AlAs$_{2}$Ga$_{2}$P (No. 119) by PET-MAD-S 1.6 (machine-learned potential) => average volume per atom 22.0 Å³/atom
Ru7Co (Im-3m), on the lattice of Fe7Co by GGA-PBEsol => magnetic moment 0.19 μB per atom
GaTe, two-dimensional crystal, in the GaSe lattice by PBE+D3(BJ) => m$_{e}$* 0.27 mₑ
ordered Zn$_{0.5}$Hg$_{0.5}$S$_{0.5}$Te$_{0.5}$ (No. 156) by Stillinger-Weber (force field) => polycrystalline shear modulus in the Voigt-Reuss-Hill approximation 23.84 GPa, Hill Young's modulus E$_{H}$ 63.71 GPa, elastic stiffness constant C$_{11}$ 98.85 GPa, elastic stiffness constant C$_{12}$ 51.11 GPa, elastic stiffness constant C$_{13}$ 45.31 GPa, elastic stiffness constant C$_{33}$ 102.2 GPa
C40 NbSi$_{2}$ (No. 181), -3.6% biaxial strain parallel to (0001), zero out-of-plane strain by GGA-PBEsol => D(E) averaged from about 0.2 eV below to about 0.2 eV above E$_{F}$ 0.422 states/eV per atom, strain energy 60.29 meV per atom, ⟨σ$_{∥}$⟩ (tension positive) -19.77 GPa
InGaN2 (R-3m), at 4 GPa by GFN1-xTB (tight binding) (remark: without LO-TO splitting) => top zone-centre optical mode 377 1/cm
Mn6AgZnN2 (P4/mmm) by GGA-PBE => magnetic moment 1.01 μB per atom
LiCuBi2S6 (R3), -1.2% biaxial strain in the (0001) plane by GGA-PBE => D(E) averaged from about 0.2 eV below to about 0.2 eV above E$_{F}$ 0.830 states/eV per atom, strain energy 1.147 meV per atom, ⟨σ$_{∥}$⟩ (tension positive) -0.711 GPa
La$_{2}$Pd$_{2}$SnZn (No. 7) by r²SCAN => D(E) averaged from about 0.4 eV below to about 0.4 eV above E$_{F}$ 0.615 states/eV per atom
InN$_{4}$Sc$_{2}$Y (No. 10) by GW (G₀W₀@PBE) => theoretical smallest direct gap 1.553 eV
Ba2SnPbO6 (P4/mmm), at 2.5 GPa by PBE+D3 => average volume per atom 15.2 Å³/atom
FK$_{3}$Te (No. 221), -2.4% equibiaxial strain in (001) by TASK => theoretical energy band gap 5.00 eV
CdCu$_{2}$O$_{4}$Si (No. 99) by PBE+U => theoretical energy band gap 0.00 eV
AsF$_{5}$ (No. 87) by PBE+D3(BJ) => bulk modulus K 16 GPa
As$_{2}$HgNa$_{4}$ (No. 166), in the Na$_{4}$HgP$_{2}$ lattice by PBE0 => theoretical smallest direct gap 2.269 eV
beta-MnNi, under uniaxial strain of -4.5% in the [111] direction, other dimensions fixed by revPBE => magnetic moment 2.20 μB per atom